First-principles data

[r2SCAN+rVV10] Sn2Cl3Br (Cmcm) (remark: doubtful): average electron effective mass = 0.62 m_e
[DFT (PBEsol)] Sc2AgP2O (C2/m): formation energy = -1.6 eV per atom
[HSE06 hybrid DFT] K3NaC4N4 (Fmm2): calculated bandgap = 6.8 eV
[r2SCAN meta-GGA] AgCd2InS4 (I-42m), ε_biax = -3% in the (001) plane (remark: without LO-TO splitting): highest optical phonon frequency at Γ = 321 cm^-1
[HISS] La2Zn3Al (Cm), on the lattice of Y2Zn3Al: calculated bandgap = 0.0 eV
[DFT (PBEsol)] Zr6CO2 (P-31m): calculated bandgap = 0.0 eV
[PBEsol on HSE06 bands+SOC] MgZnS2 (R3m): orientation-averaged electron mobility at room temperature = 316.9 cm²/Vs, electron mobility in the ab plane at room temperature = 329.4 cm²/Vs, μe along c at room temperature = 291.9 cm²/Vs, one-third of the trace of the hole mobility tensor at room temperature = 21.03 cm²/Vs, basal-plane hole mobility at room temperature = 27.16 cm²/Vs, c-axis hole mobility at room temperature = 8.757 cm²/Vs
[HSE06+D3(BJ)] CeNI (P4/nmm): calculated bandgap = 2.2 eV
[vdW-DF3-opt2] Zr2Si (dizirconium silicide) (P63/mmc): formation energy = -0.6 eV per atom; vs experiment: Zr2Si (CuAl2 type, I4/mcm): formation enthalpy = -50 kcal/mol (298 K)
[DFT-LDA] In2Ga2AlP5 (Imm2): calculated bandgap = 1.2 eV
[EAM (force field)] L21 Co2FeAl, +1.5% strain applied along the [111] axis (remark: without LO-TO splitting): highest optical phonon frequency at Γ = 341 cm^-1
[MACE-MPA-0 (machine-learned potential)] LaPdGe2Si (I4mm): average volume per atom = 20 Å^3/atom
[WC] La6LuScO2 (Fm-3m), ε_biax = +1% in the (001) plane: DOS within ~0.2 eV of EF = 0.918 states/eV per atom
[mTASK] Mg3Hg2Se3Te2 (Cm): directionally averaged hole effective mass (harmonic mean) = 0.442 m_e
[rVV10] VSnS2Se2 (P-3m1), ε_biax = -1% in the (0001) plane: lowest optical-branch frequency at the BZ center (negative for an imaginary mode) = 27.85 cm^-1
[DFT (PBEsol)] chalcopyrite zinc tin phosphide (I-42d), ε_biax = +2% in the (001) plane: lattice strain Δd/d0 of the (001) planes = -2.002 %
[DFT (PBEsol)] CuAu2AsS4 (I-42m), in the unit cell of CuAu2AsSe4 (remark: without LO-TO splitting): highest optical phonon frequency at Γ = 229 cm^-1
[DFT (PBEsol)] W (Pm-3n), -1.2% biaxial strain in the (110) plane: DOS within ~0.2 eV of EF = 0.313 states/eV per atom, strain energy per atom = 7.699 meV atom⁻¹, mean in-plane stress (negative in compression) = -6.509 GPa
[HSE06 hybrid DFT] AlB4P4Sb (Imm2) (remark: doubtful: it includes the strain energy of another functional's geometry): formation energy = -0.2 eV per atom
[DFT-LDA] PbCrF6 (R-3m) (remark: doubtful: it includes the strain energy of another functional's geometry): formation energy = -2.6 eV per atom
[DFT-LDA] AgGa3As2Se2 (P-4m2), ε_biax = -1.2% in the (110) plane: average volume per atom = 23 Å^3/atom
[HSE06 hybrid DFT] LaZnGa3 (I4mm): formation energy = -0.6 eV per atom
[HSE06 hybrid DFT] paramontroseite vanadium dioxide (Pnma), ε_biax = +2.4% in the (010) plane: highest spin magnetic moment among all atomic sites = 0.894 Bohr magnetons, strain energy per atom = 10.62 meV atom⁻¹, mean in-plane stress (negative in compression) = 6.569 GPa
[mBJ] Al2TeSe4 (I4/m): directionally averaged hole effective mass (harmonic mean) = 1.111 m_e